First-principles data

We ran DFT-r2SCAN on the (100) face of monoclinic PdAgF4 (C2/m) (14.3 Å thick) and found that its density of states within about 0.2 eV of the Fermi level is 0.338 states/eV per atom.